Simulation summary

potassium indium silicide (K3In3Si20) [Pm-3n, #223] was studied in r2SCAN, where its density equals 2.88 g cm⁻³, its ΔE vs. competing phases equals 21 meV atom⁻¹ and its atomization energy per atom equals 4.01 eV/atom.
Ba3Mo2O8 [C2/c] was studied in r2SCAN+U, where its density equals 5.50 g cm⁻³.
Within r2SCAN, sodium chromium oxide (Na2CrO2) [P-3m1, #164] is found to have a density of 3.22 g cm⁻³, a ΔE vs. competing phases of 82 meV atom⁻¹, an atomization energy per atom of 4.01 eV/atom and a Fermi-level density of states of 0.07 per eV per atom.
Within PBEsol, ZnLa2SiO6 [P-1, #2] is found to have a density of 5.56 g cm⁻³ and a ΔE vs. competing phases of 59 meV atom⁻¹.
Within r2SCAN, niobium vanadium boride (NbV4B6) [Cmmm, #65] is found to have a density of 6.01 g cm⁻³, a ΔE vs. competing phases of 15 meV atom⁻¹, an atomization energy per atom of 6.53 eV/atom and a Fermi-level density of states of 0.32 per eV per atom.
Within r2SCAN, TaMoNiBe3 [R3m] is found to have a density of 8.98 g cm⁻³, a ΔE vs. competing phases of 71 meV atom⁻¹, an atomization energy per atom of 5.24 eV/atom and a Fermi-level density of states of 0.61 per eV per atom.
InGeSe3 [P-31m] was studied in r2SCAN+rVV10, where its density equals 5.50 g cm⁻³, its ΔE vs. competing phases equals -41 meV atom⁻¹ and its atomization energy per atom equals 3.48 eV/atom.
InCsGe2I6 [R3, #146] was studied in r2SCAN+rVV10, where its density equals 4.63 g cm⁻³, its ΔE vs. competing phases equals 101 meV atom⁻¹ and its atomization energy per atom equals 2.63 eV/atom.
Within r2SCAN, lanthanum niobium oxide (LaNb7O19) [P321, #150] is found to have a density of 5.33 g cm⁻³, a ΔE vs. competing phases of -2 meV atom⁻¹ and an atomization energy per atom of 6.82 eV/atom.
Within r2SCAN+rVV10, copper chromium titanium sulfide (CuCrTiS4) [P4_122, #91] is found to have a density of 3.99 g cm⁻³, a ΔE vs. competing phases of -15 meV atom⁻¹ and an atomization energy per atom of 4.75 eV/atom. Experimentally, CuCrTiS4 (spinel, Fd-3m) has a density of 3.93 g/cm³ (X-ray density).
Within r2SCAN+rVV10, calcium indium nitride (Ca2In2N) [R-3m, #166] is found to have a density of 4.70 g cm⁻³, a ΔE vs. competing phases of 67 meV atom⁻¹, an atomization energy per atom of 3.60 eV/atom and a Fermi-level density of states of 0.34 per eV per atom.
Na3TlF6 [Pna21] was studied in r2SCAN, where its density equals 4.76 g cm⁻³, its ΔE vs. competing phases equals 14 meV atom⁻¹ and its atomization energy per atom equals 3.65 eV/atom.
Within r2SCAN, Sr3Ca2Pt4Zn2P6 [P-3m1] is found to have a density of 6.77 g cm⁻³, a ΔE vs. competing phases of 19 meV atom⁻¹ and a Fermi-level density of states of 0.28 per eV per atom.
BeSiSe3 [Cm, #8] (no spin) was studied in r2SCAN+rVV10, where its density equals 4.26 g cm⁻³ and its atomization energy per atom equals 3.91 eV/atom.
calcium yttrium silicide (CaYSi4) [P6/mmm, #191] was studied in PBEsol, where its density equals 3.50 g cm⁻³, its ΔE vs. competing phases equals 69 meV atom⁻¹ and its Fermi-level density of states equals 0.46 per eV per atom.
Within r2SCAN, the Tb-Au-Zn compound Tb3Au5Zn6 [Immm, #71] is found to have a density of 11.79 g cm⁻³, a ΔE vs. competing phases of -1 meV atom⁻¹ and a Fermi-level density of states of 0.41 per eV per atom.
Within r2SCAN+rVV10, ScInTe3 [Cmc21] is found to have a density of 5.46 g cm⁻³, a ΔE vs. competing phases of 18 meV atom⁻¹ and an atomization energy per atom of 3.79 eV/atom.
Within r2SCAN+U, FeLaGe2O7 [P2_1/c, #14] is found to have a density of 5.26 g cm⁻³ and a ΔE vs. competing phases of 3 meV atom⁻¹.
Zr3O3N2 [Cmcm, #63] was studied in r2SCAN, where its density equals 5.06 g cm⁻³, its ΔE vs. competing phases equals 7 meV atom⁻¹ and its atomization energy per atom equals 7.30 eV/atom.
NaIrSe2 [P63/mmc] was studied in r2SCAN+rVV10, where its density equals 7.52 g cm⁻³, its ΔE vs. competing phases equals 27 meV atom⁻¹ and its atomization energy per atom equals 4.24 eV/atom.
Within r2SCAN+U, Bi3Ni2Sb3O14 [C2] is found to have a density of 7.78 g cm⁻³.
Te8S [C2] was studied in r2SCAN, where its density equals 5.50 g cm⁻³, its ΔE vs. competing phases equals 11 meV atom⁻¹ and its atomization energy per atom equals 2.33 eV/atom.
AlTi4N5 [P3m1] was studied in r2SCAN, where its density equals 4.95 g cm⁻³, its ΔE vs. competing phases equals 29 meV atom⁻¹, its atomization energy per atom equals 6.48 eV/atom and its Fermi-level density of states equals 0.33 per eV per atom.
Within r2SCAN, the Li-Pd compound LiPd [P-6m2, #187] is found to have a density of 6.86 g cm⁻³, an atomization energy per atom of 3.25 eV/atom and a Fermi-level density of states of 0.27 per eV per atom.
lithium indium antimonide (LiInSb4) [F222, #22] was studied in r2SCAN+rVV10, where its density equals 5.49 g cm⁻³, its ΔE vs. competing phases equals 43 meV atom⁻¹ and its atomization energy per atom equals 2.76 eV/atom.
Within r2SCAN+rVV10, MgCdP8 [C2221] is found to have a density of 3.21 g cm⁻³, a ΔE vs. competing phases of 4 meV atom⁻¹ and an atomization energy per atom of 3.43 eV/atom.
Within r2SCAN, zirconium titanium silicide (Zr4TiSi3) [I4/mcm, #140] is found to have a density of 5.56 g cm⁻³, an atomization energy per atom of 6.02 eV/atom and a Fermi-level density of states of 0.889 per eV per atom.
L-SbOF [Pnma, #62] was studied in r2SCAN, where its density equals 5.14 g cm⁻³.
the Mg-Hf-Ir-Ag compound Mg2HfIr2Ag [P-3m1, #164] was studied in r2SCAN, where its density equals 12.09 g cm⁻³, its ΔE vs. competing phases equals 76 meV atom⁻¹, its atomization energy per atom equals 5.10 eV/atom and its Fermi-level density of states equals 0.43 per eV per atom.
Mg6B2N [P-3m1] was studied in r2SCAN, where its density equals 2.14 g cm⁻³, its ΔE vs. competing phases equals 71 meV atom⁻¹, its atomization energy per atom equals 3.31 eV/atom and its Fermi-level density of states equals 0.25 per eV per atom.
Within r2SCAN+U, vanadium oxide (VO) [P6_3/mmc, #194] is found to have a density of 5.57 g cm⁻³ and a ΔE vs. competing phases of 34 meV atom⁻¹. In experiments on VO (NaCl structure, Fm-3m), the density is 5.6 g/cm³ (about 15% Schottky vacancies, pyknometry).
NaCuO [Cmme] was studied in r2SCAN, where its density equals 4.22 g cm⁻³, its ΔE vs. competing phases equals 62 meV atom⁻¹ and its atomization energy per atom equals 3.64 eV/atom.